Simulation summary

crystal, case, functional, remark, result
gaseous ZrCl(OMe)⁻, "doublet, anion of: chloro(methoxo)zirconium", ωB97X-D3(BJ), -, Hirshfeld charge on the Zr atom -0.23 e; Hirshfeld charge on the Cl atom -0.41 e; Hirshfeld charge on the methoxo ligand -0.36 e; Hirshfeld spin population on the Zr atom 1.00; Hirshfeld spin population on the Cl atom 0.01; Hirshfeld spin population on the methoxo ligand 0.00
gaseous ZrCl4(py)⁻, "doublet, anion of: tetrachloro(pyridine)zirconium", ωB97X-D3(BJ), -, Hirshfeld charge on the Zr atom 0.54 e; least positive Hirshfeld charge on one Cl atom -0.32 e; most positive Hirshfeld charge on one Cl atom -0.29 e; Hirshfeld charge on the pyridine ligand -0.33 e; Hirshfeld spin population on the Zr atom 0.14; Hirshfeld spin population on each Cl atom 0.01
gaseous Zr(SiH3)Cl3⁺, "doublet, cation of: trichloro(silyl)zirconium", ωB97X-D3(BJ), -, Hirshfeld charge on the Zr atom 0.78 e; Hirshfeld charge on the silyl ligand 0.40 e; Hirshfeld charge on each Cl atom -0.06 e; Hirshfeld spin population on the Zr atom 0.42; Hirshfeld spin population on the silyl ligand 0.52; Hirshfeld spin population on each Cl atom 0.02
gaseous ZrCp(OH)2, name: (cyclopentadienyl)dihydroxozirconium, ωB97X-D3(BJ), -, Hirshfeld charge on the Zr atom 0.53 e; Hirshfeld charge on the cyclopentadienyl ligand -0.07 e; Hirshfeld charge on each hydroxo ligand -0.23 e; Hirshfeld spin population on the Zr atom 0.86; Hirshfeld spin population on the cyclopentadienyl ligand 0.11; Hirshfeld spin population on each hydroxo ligand 0.01
gaseous ZrCl(NH2)⁻, "doublet, anion of: amidochlorozirconium", ωB97X-D3(BJ), -, Hirshfeld charge on the Zr atom -0.28 e; Hirshfeld charge on the Cl atom -0.40 e; Hirshfeld charge on the amido ligand -0.32 e; Hirshfeld spin population on the Zr atom 0.99; Hirshfeld spin population on the Cl atom 0.01; Hirshfeld spin population on the amido ligand 0.00
gaseous ZrCl4(AsH3)⁺, "doublet, cation of: (arsine)tetrachlorozirconium", ωB97X-D3(BJ), -, Hirshfeld charge on the Zr atom 0.65 e; Hirshfeld charge on each Cl atom -0.08 e; Hirshfeld charge on the arsine ligand 0.66 e; Hirshfeld spin population on the Zr atom 0.01; lowest Hirshfeld spin population on one Cl atom 0.00; highest Hirshfeld spin population on one Cl atom 0.10
gaseous ZrCl4(C2H4), name: tetrachloro(ethylene)zirconium, ωB97X-D3(BJ), -, Hirshfeld charge on the Zr atom 0.59 e; Hirshfeld charge on each Cl atom -0.17 e; Hirshfeld charge on the ethylene ligand 0.10 e
gaseous Zr(O)H2⁻, "doublet, anion of: dihydridooxozirconium", ωB97X-D3(BJ), -, Hirshfeld charge on the Zr atom 0.09 e; Hirshfeld charge on the O atom -0.56 e; Hirshfeld charge on each H atom -0.27 e; Hirshfeld spin population on the Zr atom 0.98; Hirshfeld spin population on the O atom 0.00; Hirshfeld spin population on each H atom 0.01
gaseous ZrClBr2⁺, "singlet, cation of: dibromochlorozirconium", ωB97X-D3(BJ), -, Hirshfeld charge on the Zr atom 0.95 e; Hirshfeld charge on the Cl atom -0.02 e; Hirshfeld charge on each Br atom 0.04 e
gaseous ZrCpH2⁻, "triplet, anion of: (cyclopentadienyl)dihydridozirconium", ωB97X-D3(BJ), -, Hirshfeld charge on the Zr atom 0.04 e; Hirshfeld charge on the cyclopentadienyl ligand -0.47 e; least positive Hirshfeld charge on one lone H on the central Zr -0.29 e; most positive Hirshfeld charge on one lone H on the central Zr -0.27 e; Hirshfeld spin population on the Zr atom 1.55; Hirshfeld spin population on the cyclopentadienyl ligand 0.41
gaseous ZrCp2Me2⁺, "doublet, cation of: bis(cyclopentadienyl)dimethylzirconium", ωB97X-D3(BJ), -, Hirshfeld charge on the Zr atom 0.55 e; least positive Hirshfeld charge on one cyclopentadienyl ligand 0.17 e; most positive Hirshfeld charge on one cyclopentadienyl ligand 0.18 e; least positive Hirshfeld charge on one methyl ligand -0.16 e; most positive Hirshfeld charge on one methyl ligand 0.26 e; Hirshfeld spin population on the Zr atom 0.13
gaseous ZrH, name: zirconium monohydride, ωB97X-D3(BJ), a ground state's spin is unsure, Hirshfeld charge on the Zr atom 0.22 e; Hirshfeld charge on the H atom -0.22 e; Hirshfeld spin population on the Zr atom 2.96; Hirshfeld spin population on the H atom 0.04